| Crystal | Symmetry | System | Method | Result |
|---|---|---|---|---|
| TiCo | Pm-3m | - | r2SCAN | near-Fermi-level density of states (DOS, window half-width ≈ 0.4 eV) 0.647 states/eV per atom; spin polarization near the Fermi level 63.16 %; highest spin moment of any atom 1.286 Bohr magnetons |
| Al10As3P5Sb2 | Pm | - | r2SCAN-L | near-Fermi-level density of states (DOS, window half-width ≈ 0.4 eV) 0.263 states/eV per atom |
| BaSrAg2AsSb | Imm2 | - | PBEsol | near-Fermi-level density of states (DOS, window half-width ≈ 0.4 eV) 0.152 states/eV per atom; mixing enthalpy with respect to P-6m2 Ba2Ag2AsSb and P-6m2 Sr2Ag2AsSb 6.679 meV atom⁻¹ |
| YSc2 | P-3m1 | Hf_Y, 1 in 9 | BEEF-vdW | near-Fermi-level density of states (DOS, window half-width ≈ 0.4 eV) 1.766 states/eV per atom |
| Sc2GeTe | R3m | Sb substituting for Te, 1 in 7 | r2SCAN+SOC | near-Fermi-level density of states (DOS, window half-width ≈ 0.4 eV) 0.294 states/eV per atom |
| CaY2Te3 | P-3m1 | I_Te (next to 3 Ca and 3 Y), 1 in 27 | mBEEF | near-Fermi-level density of states (DOS, window half-width ≈ 0.4 eV) 0.383 states/eV per atom |
| Mg2Pt9Ag | P4/mmm | Zn_Mg, 1 in 4 | HSE06 | near-Fermi-level density of states (DOS, window half-width ≈ 0.4 eV) 0.614 states/eV per atom |
| FeIr3 | Pm-3m | Mo_Fe, 11.1% Mo | BEEF-vdW | near-Fermi-level density of states (DOS, window half-width ≈ 0.4 eV) 1.086 states/eV per atom; spin polarization near the Fermi level 14.50 %; total spin moment ms of the cell 25.6 Bohr magnetons; highest spin moment of any atom 2.752 Bohr magnetons |